Computed values

cubic magnesium germanide, (110) surface plane, slab thickness = 6.7 Å by HSE06 -> calculated smallest direct gap 0.193 eV; vs measured: bulk Mg2Ge (antifluorite, Fm-3m): smallest direct gap = 1.64 eV (E0 transition at k = 0, tentative assignment, electroreflectance)
BeSe2Zn (Pna21, No. 33), Cl atom occupying a Se lattice site (Cl_Se) (site 1 of 2), 1 of 16 replaced by r2SCAN -> substitution energy 1.75 eV
Ag4BaSb2 (P42/mnm, No. 136) by r2SCAN -> volume 24.3 Å³/atom
AsGa4NP2 (Pm, No. 6) by LDA -> calculated gap between filled and empty levels 0.000 eV
AgMoZr6 (C2/m, No. 12) by r2SCAN -> volume 21.2 Å³/atom
VZn7 (Fm-3m, No. 225), Mo atom occupying a vanadium lattice site (Mo_V), 1 of 4 replaced by HSE06 (remark: doubtful) -> density of states within about 0.4 eV of the Fermi level 0.221 states/eV per atom
Cu2InSeS2 (Cc), (010) surface, 17.4 Å film by LDA -> work function 5.65 eV
AlPtTiW5 (Pmm2, No. 25) by r²SCAN-L -> formation energy -0.10 eV/atom
Co3Pt5 (P4/mmm, No. 123), Pd atom occupying a Pt lattice site (Pd_Pt) (site 3 of 3), x_Pd = 5% by r2SCAN -> lattice constant a 2.700 Å, lattice constant c 15.20 Å, mean distance from the doped site to its 12 nearest neighbours 2.732 Å, change in volume per atom -0.047 %
Ni2PdPt2Ru (I-4m2, No. 119) by PET-OMat-S (machine-learned potential) -> transverse speed of sound in a polycrystal 2.462 km/s, elastic Debye temperature 343.0 K
Ti3Te5 (P-1), neutral Ti vacancy (site 3 of 4), 32-atom cell, Te-rich by PET-OMAD-S (machine-learned potential) -> formation energy 0.48 eV
AuPd3Sb6Sn2 (R-3, No. 148) by HSE06 -> density of states within about 0.4 eV of the Fermi level 0.370 states/eV per atom